Calculated properties

Compound  Space group  System  Functional  Result
Mg8PdAu2  Immm, orthorhombic  -  r²SCAN  V_zz(Au) -4.00 ×10²¹ V/m²; EFG asymmetry (Au) 0.88
Zr6IrZn  R-3, rhombohedral  -  r²SCAN  V_zz(Ir) 5.07 ×10²¹ V/m²; EFG asymmetry (Ir) 0.00
Ca2Au2Sn  P4/mbm, tetragonal  -  r²SCAN  V_zz(Au) 27.7 ×10²¹ V/m²; EFG asymmetry (Au) 0.10
Pt2MnGa  P4/mmm, tetragonal  -  r²SCAN  V_zz(Pt) -16.3 ×10²¹ V/m²; EFG asymmetry (Pt) 0.61
CaHg4F10  I4/m, tetragonal  -  r²SCAN  V_zz(Hg) 0.59 ×10²¹ V/m²; EFG asymmetry (Hg) 0.94; magnitude of C_Q(Hg) 5.49 MHz; highest pure quadrupole resonance frequency of mercury 3.12 MHz
SrYIrO6  P-31c, trigonal  -  r²SCAN  V_zz(Ir) 10.2 ×10²¹ V/m²; EFG asymmetry (Ir) 0.00; magnitude of C_Q(Ir) 201 MHz; highest pure quadrupole resonance frequency of iridium 100 MHz
Hf2ZrIrN  Cmcm, orthorhombic  -  r²SCAN  V_zz(Ir) 39.3 ×10²¹ V/m²; EFG asymmetry (Ir) 0.50; magnitude of C_Q(Ir) 776 MHz; highest pure quadrupole resonance frequency of iridium 404 MHz
VCoRuIr  Pmmm  -  r²SCAN  V_zz(Ir) 9.24 ×10²¹ V/m²; EFG asymmetry (Ir) 0.50; magnitude of C_Q(Ir) 182 MHz; highest pure quadrupole resonance frequency of iridium 94.9 MHz
Y2Au6In  P-3m1, trigonal  -  r²SCAN  V_zz(Au) 6.71 ×10²¹ V/m²; EFG asymmetry (Au) 0.94; magnitude of C_Q(Au) 88.7 MHz; highest pure quadrupole resonance frequency of gold 50.4 MHz
ScIrPtGa  Pmmm  -  r²SCAN  V_zz(Ir) 13.1 ×10²¹ V/m²; EFG asymmetry (Ir) 0.37
Ca2CoRuO6  P-1  -  r²SCAN+U  V_zz(Ca) -2.80 ×10²¹ V/m²; EFG asymmetry (Ca) 0.63; magnitude of C_Q(Ca) 2.76 MHz; highest pure quadrupole resonance frequency of calcium 0.566 MHz; V_zz(Co) 14.6 ×10²¹ V/m²; EFG asymmetry (Co) 0.04
La2Cu3AuSn4  P-4m2  -  r²SCAN  V_zz(Au) -7.38 ×10²¹ V/m²; EFG asymmetry (Au) 0.00
BaLaPt2  P4/mmm, tetragonal  -  r²SCAN  V_zz(Pt) -6.44 ×10²¹ V/m²; EFG asymmetry (Pt) 0.00
Ti3Rh4Au  R-3m, rhombohedral  -  r²SCAN  V_zz(Au) 0.59 ×10²¹ V/m²; EFG asymmetry (Au) 0.00; magnitude of C_Q(Au) 7.75 MHz; highest pure quadrupole resonance frequency of gold 3.88 MHz
BaPt2  P6/mmm, hexagonal  -  r²SCAN  V_zz(Pt) 8.12 ×10²¹ V/m²; EFG asymmetry (Pt) 0.00
PuIr4B4  P42/n, tetragonal  193Ir Mössbauer spectrum  r²SCAN  V_zz(Ir) -11.9 ×10²¹ V/m²
Zr3Nb2Ir3  P63/mcm  -  r²SCAN  V_zz(Ir) -3.04 ×10²¹ V/m²; EFG asymmetry (Ir) 0.88; magnitude of C_Q(Ir) 59.9 MHz; highest pure quadrupole resonance frequency of iridium 33.6 MHz
AuAlS2  C2/c, monoclinic  -  r²SCAN+rVV10  V_zz(Au) -45.9 ×10²¹ V/m²; EFG asymmetry (Au) 0.11; magnitude of C_Q(Au) 607 MHz; highest pure quadrupole resonance frequency of gold 304 MHz
TiNbIrPt  Pmmm  -  r²SCAN  V_zz(Ir) 1.83 ×10²¹ V/m²; EFG asymmetry (Ir) 0.32; magnitude of C_Q(Ir) 36.1 MHz; highest pure quadrupole resonance frequency of iridium 18.4 MHz
Zr2MoPt  P4/mmm, tetragonal  -  r²SCAN  V_zz(Pt) -28.2 ×10²¹ V/m²; EFG asymmetry (Pt) 0.00
BaAg2Au  R3m, rhombohedral  -  r²SCAN  V_zz(Au) 22.7 ×10²¹ V/m²; EFG asymmetry (Au) 0.00
Hf2Mo  I4/mmm, tetragonal  -  r²SCAN  V_zz(Hf) 1.62 ×10²¹ V/m²; EFG asymmetry (Hf) 0.00; magnitude of C_Q(Hf) 132 MHz; highest pure quadrupole resonance frequency of hafnium 28.2 MHz
NaAuS4O14  P21/c, monoclinic  -  r²SCAN  V_zz(Au) -8.99 ×10²¹ V/m²; EFG asymmetry (Au) 0.45
CuAu4Al3  I4/mmm  -  r²SCAN  V_zz(Au) 5.86 ×10²¹ V/m²; EFG asymmetry (Au) 0.88